Simulation summary

formula	system	method	remark	energy separation of filled and empty bands in the doped crystal at the calculated k-points [eV]
Mo-site-doped 2H-MoTe2 (P63/mmc) with an atomic ratio Tc/(Mo + Tc) of 4.17% (5.4×10²⁰ cm⁻³)	bulk layered crystal, periodic array of neutral dopants, at the undoped r2SCAN+rVV10 lattice, site symmetry mm2, no spin-orbit coupling	LAK on r2SCAN+rVV10 geometries	not checked against measurements; another form is close in energy, and other methods may prefer it; other states lie between the host-like edges	0.476
InSb (F-43m) with N on 3.12% of the Sb sites (4.5×10²⁰ cm⁻³)	periodic array of neutral dopants, at the undoped r2SCAN+rVV10 lattice, no spin-orbit coupling	HSE06 on r2SCAN geometries	not checked against measurements; the doped cell's gap is inverted; the doped cell is a semimetal	0.000
MgZnO2 (Pmc21) with 12.5% of the Zn sites occupied by Ge (2.6×10²¹ cm⁻³)	ordered alloy, periodic array of neutral dopants, at the undoped r2SCAN lattice, site symmetry m, no spin-orbit coupling	DFT-r2SCAN	not checked against measurements; the host is distorted throughout the cell; another form is close in energy, and other methods may prefer it	2.041
4H-SiC:Ti (P63mc, [Ti] = 1.3×10²¹ cm⁻³, 2.78% of Si sites)	periodic array of neutral dopants, site beside 4 C (quasi-cubic), at the undoped r2SCAN lattice, site symmetry 3m, no spin-orbit coupling	HSE06 on r2SCAN geometries	not checked against measurements; another form is close in energy, and other methods may prefer it; other states lie between the host-like edges	3.035
Sb-doped InGaZnO4 (R3m, 6.25% of Ga sites, 7.7×10²⁰ cm⁻³)	crystal with Ga and Zn in separate layers, periodic array of neutral dopants, at the undoped r2SCAN lattice, site symmetry 3m, no spin-orbit coupling	TASK on r2SCAN geometries	not checked against measurements; another form is close in energy, and other methods may prefer it	1.181